Computed values

Compound & Space group & Theory & Remark & Result \\
\hline
Li₂CdSnBr₆ & R3 & r²SCAN+rVV10 & - & enthalpy of formation -1.22 eV per atom \\
K₂PuCl₄F₂ & P-1 & r²SCAN+U & - & chlorine 3p occupation number per atom 5.5; VBM-referenced center of mass of the occupied Cl 3p partial DOS -1.33 eV; fluorine 2p occupation number per atom 5.5; VBM-referenced center of mass of the occupied F 2p partial DOS -3.39 eV \\
Cu₅Au₂Zn₄ & C2/m & r2SCAN meta-GGA & metallic, and in good metals electrons carry most of the heat & B/G ratio 3.93; speed of sound (longitudinal) 4.13 km/s; transverse wave speed c_T 1.80 km/s; v_m 2.03 km/s; θ_D 255 K; κ_L,min 0.76 W/(m·K) \\
CsVHP₃O₁₀ & C2/c & r²SCAN+U & - & hull distance 0.0 meV per atom; mass density 3.23 g/cm^3 \\
Ag₂HgGeSeS₃ & Cm & r2SCAN meta-GGA & - & bulk modulus K 53 GPa \\
LaAuAs & Cm & HSE06 hybrid DFT & - & calculated energy band gap 0.00 eV \\
Fr₅Br₄F & I4 & r²SCAN+rVV10 & - & V_zz(Br) -1.47 ×10²¹ V/m²; Br quadrupolar asymmetry parameter η_Q 0.66; absolute value of eQV_zz/h at the bromine nucleus 11.0 MHz; maximum bromine nuclear quadrupole resonance (NQR) frequency 5.88 MHz; V_zz(F) 0.088 ×10²¹ V/m²; F quadrupolar asymmetry parameter η_Q 0.00 \\
Pr₅NiPb₃ & P6₃/mcm & r2SCAN meta-GGA & - & DOS at the Fermi level 0.78 per eV per atom \\
BiPdScSe₃ & P2₁/m & r²SCAN+rVV10 & - & hull distance 92 meV per atom; energy of cohesion 4.19 eV per atom; mass density 7.25 g/cm^3; SOC-corrected formation energy -0.936 eV per atom \\
YScIrZn & F-43m & r2SCAN meta-GGA & - & volume 19.2 Å³ per atom \\
ScPd6Pt & P4/mmm & r2SCAN meta-GGA & - & reflectance dip wavelength 600 nm; dip reflectivity R_dip 55 % \\
Fe₅Co₃ & R-3m & r2SCAN meta-GGA & - & average QTAIM atomic volume of Fe 11.1 Å³; average QTAIM atomic volume of Co 11.9 Å³ \\
KNiRhS₃ & P2₁/m & r2SCAN meta-GGA & - & net spin moment 0.00 μB per atom \\
Sc₃Ru₂Si₄ & C2/m & r2SCAN meta-GGA & - & scandium 3d occupation number per atom 1.9; DOS-weighted average of E − E_F over occupied Sc 3d states -2.14 eV; ruthenium 4d occupation number per atom 7.6; DOS-weighted average of E − E_F over occupied Ru 4d states -2.82 eV; silicon 3p occupation number per atom 2.9; DOS-weighted average of E − E_F over occupied Si 3p states -3.49 eV \\
Y₃FeIn₃Ge₂ & P-62m & r2SCAN meta-GGA & - & mean Bader charge on yttrium atoms 1.59 e; mean Bader charge on iron atoms -0.64 e; mean Bader charge on indium atoms -0.31 e; mean Bader charge on germanium atoms -1.61 e \\
magnetoplumbite-type SrGa₁₂O₁₉ & - & r2SCAN meta-GGA & - & effective mass of electrons 0.29 m₀ \\